Simulation summary

| compound | space group | system | functional | remark | result |
|---|---|---|---|---|---|
| scheelite-type RbReO4 | - | (001) surface plane, 9.7 Å slab | DFT-HSE06 | - | calculated smallest direct gap 6.006 eV |
| Pt5Al | P4/mmm | neutral Pt vacancy (site 2 of 3), 54-atom cell | DFT (LDA) | - | density of states within about 0.4 eV of the Fermi level 0.988 states/eV per atom |
| TiPt4Au4 | Cm, No. 8 | - | HISS | - | density of states within about 0.4 eV of the Fermi level 0.242 states/eV per atom |
| CoNiCu2 | P-6m2, No. 187 | (11-20) surface plane, 7.4 Å slab | DFT (LDA) | doubtful: it includes the strain energy of another functional's geometry | surface energy 2.93 J/m2 |
| Ti3Mo5 | C2/m, No. 12 | - | EAM (force field) | without LO-TO splitting | highest zone-center phonon 327 cm-1 |
| CaIr2SiGe | I4mm, No. 107 | neutral Si antisite on the Ge site (Si(Ge)), 25-atom host supercell | DFT-PBEsol | - | density of states within about 0.4 eV of the Fermi level 0.304 states/eV per atom |
| Li2O | P4_2/mnm, No. 136 | (001) surface plane, 18.4 Å slab | SevenNet-0 (machine-learned potential) | - | surface energy 1.04 J/m2 |
| In3Ga2As2Sb3 | R3m, No. 160 | (11-20) surface plane, 4.4 Å slab | SOGGA | - | ionization potential 4.91 eV |
| NaBC | P-6m2 | Ge substituting for B, 1 in 12 | r2SCAN+D3(BJ) | - | substitution energy 2.83 eV |
| PtCu5Zn6 | Immm | (001) surface, 17.2 Å film | SG4 | doubtful: it includes the strain energy of another functional's geometry | surface energy 1.61 J/m2 |
| TaFe | Pm-3m, No. 221 | (110) surface plane, 10.7 Å slab | DFT-r2SCAN | - | magnetic moment 0.39 μB/atom |
| Y3ScAl4 | P4/mmm, No. 123 | (110) surface plane, 9.9 Å slab | DFT-r2SCAN | - | density of states within about 0.2 eV of the Fermi level 0.539 states/eV per atom |